Simulation summary

| formula | symmetry | case | theory | remark | substitution energy [eV] |
|---|---|---|---|---|---|
| TaCoBa2O6 | #225 | Sn_Ta, 1 in 4 | PBEsol | - | 6.2 |
| SnZr3 | #221 | As_Sn, 1 in 8 | HSE06 | - | -0.2 |
| Sn3Ge4Se2Te5 | #8 | Ga_Sn (site 2 of 3), 1 in 9 | HSE06 | doubtful: it includes the strain energy of another functional's geometry | 0.0 |
| Ca4Ni | R-3m | Cu substituting for Ni, 1 in 7 | r²SCAN | - | 0.0 |
| Cr23C6 | #225 | Be_Cr (12-fold site), 1 in 23 | SevenNet-l3i5 (machine-learned potential) | - | -0.5 |
| CoPtO2 delafossite | - | Te_Pt, 1 in 7 | MS1 | doubtful: it includes the strain energy of another functional's geometry | 0.3 |
| FeF3 | #141 | Zn_Fe, 1 in 8 | GAM | doubtful: it includes the strain energy of another functional's geometry | 2.0 |
| Pd2BaSb2 | #129 | Bi_Sb (4-fold site), 1 in 12 | PBEsol | doubtful: it relaxed to a cell whose proportions differ from the given one's by over 8% | 0.3 |
| AlTa2 | #141 | Ti_Ta (next to 6 Al and 6 Ta), 1 in 16 | TM | doubtful: it includes the strain energy of another functional's geometry | -0.3 |
| BaSb3 | #12 | Ge_Sb (3-fold site), 1 in 24 | LDA | doubtful: it includes the strain energy of another functional's geometry | 0.1 |
| Ba3InSe4Br | Fmmm | S substituting for Br, 1 in 4 | MACE-MPA-0+D3(BJ) (machine-learned potential) | - | 1.4 |
| SnPtBaGe2 | #107 | Pd_Pt, 1 in 5 | PBEsol | - | 0.3 |
| GaBNP | #26 | Si_B, 1 in 8 | AM05 | doubtful: it includes the strain energy of another functional's geometry | 0.4 |
| Pt3YAs | #107 | Au_Pt (8-fold site), 1 in 15 | r²SCAN | - | 1.0 |
| MgCd2SSe2 | P3m1 | Bi substituting for Se (next to 3 Cd and 3 Mg), 1 in 18 | HSE06 | doubtful: it includes the strain energy of another functional's geometry | 3.2 |
| vysotskite (PdS) | #84 | Ni_Pd (site 3 of 3), 1 in 16 | vdW-DF | doubtful: it includes the strain energy of another functional's geometry | 0.2 |
| Nb3S4 | #176 | P_S (6-fold site), 1 in 16 | LDA | doubtful: it includes the strain energy of another functional's geometry | 0.8 |
| A15 PtNb3 | - | vanadium atom occupying a Pt lattice site, 1 in 8 | PBEsol | - | 1.2 |
| M'-type TaLuO4 | - | Mo_Lu, 1 in 4 | PBEsol | - | 6.4 |
| L12 FeNi3 | - | Pd_Fe, 1 in 8 | vdW-DF-cx | doubtful: it includes the strain energy of another functional's geometry | 0.5 |
| MoAl5 | P6322 | Na substituting for Al (site 1 of 3), 1 in 40 | LDA | doubtful: it includes the strain energy of another functional's geometry | 2.0 |
| Y2Ni2O7 | Fd-3m | S substituting for O (next to 2 Ni), 1 in 28 | PBEsol | - | 3.3 |
| ordered Mg0.5Cd0.5Te | #8 | Sb_Cd (site 1 of 2), 1 in 12 | HSE06 | - | 2.6 |
| Al2Ga2P3Sb | #6 | Te_Sb, 1 in 4 | WC | doubtful: it includes the strain energy of another functional's geometry | 0.3 |